With r2SCAN, we obtain for Te<sub>S</sub><sup>0</sup> in a sheet of InGaSTe (pure-element reservoirs, 36-atom supercell) a formation energy of 0.46 eV.
Calculations on Co substituting for Ge in Fe3Ge (Fm-3m) (1 in 8) with PBEsol yield a density of states N(E) averaged over approximately E<sub>F</sub> ± 0.4 eV of 0.881 states/eV per atom, a spin polarization ratio near the Fermi energy of -8.89 %, a total spin moment per cell of 45.78 μ_B and a highest spin magnetic moment among all atomic sites of 2.517 μ_B.
Calculations on the MgCdSTe(11-20) surface (R3m, #160) (4.3 Å thick film) with r2SCAN yield a CBM depth below vacuum of 3.16 eV.
With PBEsol, we obtain for elpasolite K<sub>2</sub>LiAlH<sub>6</sub> a computed largest eigenvalue gap in the neighborhood of the Fermi level of 2.337 eV and a computed occupied-unoccupied gap of 2.337 eV.
With LDA, we obtain for an isolated sheet of Mo<sub>2</sub>S<sub>3</sub>Te (Pmc2<sub>1</sub>, #26) (1L) (remark: doubtful) a CBM depth below vacuum of 4.71 eV.
Calculations on Al<sub>P</sub><sup>0</sup> (next to 2 Al and 2 B) in GaAl<sub>3</sub>B<sub>2</sub>P<sub>6</sub> (C2, #5) (cell size N<sub>atoms</sub> = 36) with r2SCAN yield a computed largest eigenvalue gap in the neighborhood of the Fermi level of 0.639 eV and a computed occupied-unoccupied gap of 0.639 eV.
Calculations on the Fe<sub>2</sub>Ga<sub>3</sub>(0001) surface (P-3m1, #164) (19.5 Å thick film) with HSE06 yield a computed electronic band gap of 0.00 eV.
With PBEsol, we obtain for the TiWB<sub>2</sub>(110) surface (Amm2, #38) (5.5 Å thick film) a surface energy γ of 3.60 J m⁻².
Calculations on the MgYPd(10-10) surface (P-62m, #189) (12.8 Å thick film) with HSE06 (remark: doubtful: it includes the strain energy of another functional's geometry) yield a surface energy γ of 1.17 J m⁻².
With PBEsol, we obtain for V<sub>Rh</sub><sup>0</sup> in RhCo<sub>2</sub>Pt (P4/mmm, #123) (cell size N<sub>atoms</sub> = 32) a density of states N(E) averaged over approximately E<sub>F</sub> ± 0.4 eV of 1.401 states/eV per atom, a spin polarization ratio near the Fermi energy of -31.06 %, a total spin moment per cell of 36.29 μ_B and a highest spin magnetic moment among all atomic sites of 1.858 μ_B.
With PBEsol, we obtain for Au<sub>2</sub>Sn<sub>3</sub> (R-3c, #167) a density of states N(E) averaged over approximately E<sub>F</sub> ± 0.2 eV of 0.421 states/eV per atom.
With rSCAN, we obtain for V<sub>Hf</sub><sup>0</sup> (site 1 of 2) in HfAs (R3m, #160) (hafnium-rich, 28 atoms/cell) (remark: doubtful: it includes the strain energy of another functional's geometry) a formation energy of 2.44 eV.
Calculations on P<sub>As</sub> (site 1 of 3) in Ba<sub>2</sub>AuCu<sub>3</sub>As<sub>4</sub> (C222, #21) (1 out of 12) with PBEsol yield an energy of substitution of 0.03 eV.
With r²SCAN+rVV10, we obtain for tetragonal rutile SnO<sub>2</sub> a computed largest eigenvalue gap in the neighborhood of the Fermi level of 1.694 eV and a computed occupied-unoccupied gap of 1.694 eV. When it is measured, the band gap is 3.7 eV (n-type).
Calculations on Hg<sub>i</sub><sup>0</sup> in AgHgF<sub>6</sub> (P-1, #2) (cell size N<sub>atoms</sub> = 32) with PBEsol yield a largest displacement of a host atom of 0.752 Å.
With PBEsol, we obtain for C<sub>N</sub> in Hf<sub>3</sub>Zr<sub>6</sub>N (Cmc2<sub>1</sub>, #36) (1 out of 4) an energy of substitution of 2.35 eV.
With PBEsol, we obtain for FeCo3Ni8 (P-31m) a density of states N(E) averaged over approximately E<sub>F</sub> ± 0.4 eV of 1.127 states/eV per atom, a spin polarization ratio near the Fermi energy of -61.51 %, a Hill shear modulus of 108.9 GPa, a VRH Young's modulus of 282.5 GPa, a C<sub>11</sub> of 392.4 GPa and a C<sub>12</sub> of 176.1 GPa.
With PBEsol, we obtain for the La<sub>2</sub>GaN<sub>3</sub>(001) surface (C2/c, #15) (5.9 Å thick film) a valence band maximum below the vacuum level of 3.91 eV.
Calculations on Ta<sub>4</sub>Nb<sub>3</sub> (R-3m, #166) with PBEsol yield a density of states N(E) averaged over approximately E<sub>F</sub> ± 0.2 eV of 1.365 states/eV per atom, a Hill shear modulus of 55.83 GPa, a VRH Young's modulus of 153.0 GPa, a C<sub>11</sub> of 268.9 GPa, a C<sub>12</sub> of 157.7 GPa and a C<sub>13</sub> of 163.9 GPa.
Calculations on Pd<sub>Pt</sub> in Y<sub>2</sub>Pt (Pnma, #62) (1 out of 8) with HSE06 yield an energy of substitution of 0.96 eV.
Calculations on a neutral Bi-on-Te antisite (site 2 of 5) in Bi3SbSTe5 (Cm) (30-atom cell) with SCAN+rVV10 (remark: doubtful) yield a total spin moment per cell of 0.470 μ_B and a highest spin magnetic moment among all atomic sites of 0.033 μ_B.
With LDA, we obtain for Hf<sub>V</sub> in L12 VRh<sub>3</sub> (1 out of 8) a density of states N(E) averaged over approximately E<sub>F</sub> ± 0.4 eV of 0.714 states/eV per atom.
With MACE-MPA-0 (machine-learned potential), we obtain for the Mo<sub>4</sub>Rh<sub>5</sub>Zn(101) surface (P4/mmm, #123) (5.4 Å thick film) a surface energy γ of 2.32 J m⁻².
With r²SCAN+SOC, we obtain for the (010) surface of HfPt3Pd4 (Immm) (8.0 Å film) (remark: doubtful: it includes the strain energy of another functional's geometry) a surface energy γ of 2.04 J m⁻².
Calculations on Se substituting for Te in Sc3As2Te (P63/mmc) (1 in 8) with r2SCAN yield an energy of substitution of -0.77 eV.
With LDA, we obtain for V<sub>Y</sub><sup>0</sup> in YSeF (P4/nmm, #129) (cell size N<sub>atoms</sub> = 24) (remark: doubtful) a total spin moment per cell of 0.000 μ_B and a highest spin magnetic moment among all atomic sites of 0.000 μ_B.
With PBEsol, we obtain for a neutral Ag vacancy in BaAgAuSnSe4 (C2) (32-atom cell, from the pure elements) a formation energy of 0.25 eV.
Calculations on Au substituting for Al in AlB2 (P6/mmm) (12.5% Au) with r2SCAN yield a density of states N(E) averaged over approximately E<sub>F</sub> ± 0.4 eV of 0.143 states/eV per atom.
Calculations on the TiAu<sub>3</sub>Zn<sub>2</sub>(110) surface (P4/mmm, #123) (4.3 Å thick film) with PBEsol yield a surface energy γ of 1.22 J m⁻².
With HSE06, we obtain for the Y<sub>2</sub>Sb(101) surface (P4/nmm, #129) (11.7 Å thick film) (remark: doubtful: it includes the strain energy of another functional's geometry) a surface energy γ of 1.31 J m⁻².
Calculations on Ti<sub>Al</sub> (site 3 of 7) in GaAl<sub>7</sub>Sb<sub>8</sub> (P3m1, #156) (1 out of 21) with PBEsol yield a computed occupied-unoccupied gap of 0.000 eV.
Calculations on Cd<sub>Pt</sub> in Cu3Au-type PtCu<sub>3</sub> (1 out of 8) with HSE12s (remark: doubtful) yield a density of states N(E) averaged over approximately E<sub>F</sub> ± 0.4 eV of 0.180 states/eV per atom.